Computed values

Formula, Space group, Functional, Surface energy γ [J/m²]
In9Sn7PTe15(02-21) surface, #166, r2SCAN+rVV10, 0.37
GdCu11AlNb3O16(1 1 1) surface, #1, DFT-r2SCAN, 0.53
ZnNi9O10(1 0 -3) surface, #2, r2SCAN+U, 1.10
TiMnFe2Ni4Sb4(1 1 0) surface, #111, DFT-r2SCAN, 1.39